DFT results

## monoclinic Hf2Ta3NbC6 (P2/m, #10), lead substituting for tantalum (Pb_Ta) (site 1 of 2), 1 in 6
r2SCAN+rVV10 results
remark: doubtful: it includes the strain energy of another functional's geometry
substitutional energy: 7.46 eV

## Mg3Au (P63/mmc), Hg substituting for Au, 1 in 8
DFT-PBEsol results
remark: doubtful: it includes the strain energy of another functional's geometry
substitutional energy: 0.62 eV

## HfTaAlC (P-3m1), In substituting for Al, 1 in 8
SevenNet-l3i5 (machine-learned potential) results
substitutional energy: 0.24 eV

## NiAs-type nickel(II) telluride (P6_3/mmc, #194), gallium substituting for nickel (Ga_Ni), under +0.5% of biaxial strain in the (0001) plane, 1 in 16
DFT-PBEsol results
substitutional energy: 0.79 eV

## SrCaTi2O6 (I-42m), La substituting for Sr, 1 in 4
r2SCAN+D3(BJ) results
substitutional energy: -1.05 eV

## YAl2 (Fd-3m), Pb substituting for Al, 1 in 16
DFT-PBE results
substitutional energy: 0.85 eV

## InGa3Se4, mercury substituting for indium (Hg_In) in a sheet, 1 in 4
r2SCAN+rVV10 results
remark: doubtful: it includes the strain energy of another functional's geometry
substitutional energy: 1.72 eV

## niobium indium carbide MAX phase (P6_3/mmc, #194), nitrogen substituting for carbon (N_C), 1 in 8
LAK results
remark: doubtful: it includes the strain energy of another functional's geometry
substitutional energy: -0.47 eV